Calculated properties

α-cristobalite SiO2(101) with single silanols (one OH per surface Si) at 4.9 per nm², reaction O-HfCl3* + H2 → O-HfHCl2* + HCl (co-reactant's ligand exchange; following O-H* + HfCl4 → O-HfCl3* + HCl; the grafted Hf is bonded to one O and one OH of the surface), 1.63 nm² cell by ωB97M-V//r²SCAN+rVV10 (remark: not checked against measurements) → pre-reaction adsorption energy, negative when bound -0.09 eV, energy of the separated products relative to the separated reactants 1.87 eV, reaction energy from separated reactants to adsorbed products, before desorption 1.62 eV, desorption energy of the gas-phase product 0.24 eV
clean silicon (001) surface with a 2×1 reconstruction, reaction GeH3C4H9(g) → GeH2C4H9* + H* (dissociative adsorption) at the two atoms of one dimer (bare Si and bare Si), 2.36 nm² cell by r²SCAN+rVV10 (remark: not checked against measurements) → pre-reaction adsorption energy, negative when bound -0.85 eV, product energy referenced to the separated reactants -2.70 eV
otherwise hydrogen-covered silicon (001)-(2×1) surface with SB steps in the rebonded configuration, reaction SiH2Cl2(g) → SiHCl2* + H* (dissociative adsorption; SiHCl2 goes to the Ge atom and H to the Si atom) at two neighbouring rebonded atoms at a step's foot (bare Si and bare Ge), 4.73 nm² cell by rev-vdW-DF2//r²SCAN+rVV10 (remark: not checked against measurements) → pre-reaction adsorption energy, negative when bound -0.60 eV, product energy referenced to the separated reactants -2.38 eV
α-phase Al2O3(0001) surface after hydroxylation, with an areal density of bridging OH of 15.3 nm⁻², reaction O-H* + HfCl4 → O-HfCl3* + HCl (first ligand exchange), 1.37 nm² cell by HSE06-D3(BJ)//r²SCAN+rVV10 (remark: not checked against measurements) → pre-reaction adsorption energy, negative when bound -2.94 eV, best-site reaction energy including product desorption, from separated reactants to separated products (best of the sites found) -2.15 eV
Si3N4(0001) (β phase) covered by NH2 at 6.0 per nm² and NH at 6.0 per nm², etch step (*N)2(*NH)SiF + FNO(g) → (*N)2SiF2 + *NH(NO) (FNO breaking the Si-N back bond (to *NH)), 1.50 nm² cell by HSE06-D3(BJ)//r²SCAN+rVV10 with a CCSD(T) cluster correction (remark: not checked against measurements) → binding energy of the reactant on the surface before reaction (negative if bound) -0.19 eV, energy of reaction, separated reactants to product 0.81 eV
pristine bixbyite In2O3(111), etch step F2(g) → F (on 1 In and 1 O) + F (on 2 In) (F2 breaking its F-F bond), 1.78 nm² cell by r²SCAN+rVV10 (remark: not checked against measurements) → initial-state adsorption energy E_ad (negative for binding) -0.46 eV, relative energy of the product (separated reactants = 0) -2.99 eV
adsorbate-free Ge(100)-p(2×2), buckled dimers, etch step CH3Cl(g) → CH3 (on 1 Ge) + Cl (on 1 Ge) (CH3Cl breaking its C-Cl bond), 1.28 nm² cell by HSE06-D3(BJ)//r²SCAN+rVV10 (remark: not checked against measurements) → binding energy of the reactant on the surface before reaction (negative if bound) -0.56 eV, energy of reaction, separated reactants to product -2.33 eV
bare Ir(111), reaction WCl5 → WCl4* + Cl* (dissociative adsorption), 1.02 nm² cell by rev-vdW-DF2//r²SCAN+rVV10 (remark: not checked against measurements) → pre-reaction adsorption energy, negative when bound -3.22 eV, product energy referenced to the separated reactants -3.31 eV
AlN(0001)-2×2, N adatom structure, H-covered, reaction Al(CH3)3(g) + H* → Al(CH3)2* + CH4(g) (exchange with a surface group; the molecule's C atom bonds to the surface group's H atom, and the rest of the molecule stays on the surface) at a surface N adatom, 1.00 nm² cell by RPBE//r²SCAN+rVV10 (remark: not checked against measurements) → pre-reaction adsorption energy, negative when bound -0.61 eV, energy of the separated products relative to the separated reactants -0.83 eV, reaction energy from separated reactants to adsorbed products, before desorption -0.73 eV, desorption energy of the gas-phase product -0.10 eV
otherwise H-terminated 4H-SiC(000-1) with bilayer steps, reaction GeH4(g) → GeH3* + H* (dissociative adsorption) at two neighbouring atoms of a step's edge (bare Si and bare Si), 2.62 nm² cell by rev-vdW-DF2//r²SCAN+rVV10 (remark: not checked against measurements; a structure isn't fully relaxed; its electronic state is in doubt) → pre-reaction adsorption energy, negative when bound -0.25 eV, product energy referenced to the separated reactants -3.11 eV
fluorinated m-HfO2(-111), F areal density 18.3 × 10¹⁴ cm⁻², ligand transfer F* + Zn(C2H5)2 → C2H5* + ZnF(C2H5), which hands C2H5 to a top Hf atom (originally bonded to 5 F and 3 O), 1.31 nm² cell by rev-vdW-DF2//r²SCAN+rVV10 (remark: not checked against measurements; the starting site has a lower form; the surface is metastable, as it has a lower form) → binding energy of the reactant on the surface before reaction (negative if bound) -0.42 eV, ΔE (separated reactants → separated products) 1.05 eV, reaction energy from the separated reactants to the adsorbed products, before desorption -0.24 eV, desorption energy of the volatile product 1.30 eV